Simulation summary

Formula; Space group; Method; Lowest optical phonon at the zone centre (negative if imaginary) [cm⁻¹]
NaLiCdO2; P3m1, #156; GGA-PBEsol; 118.0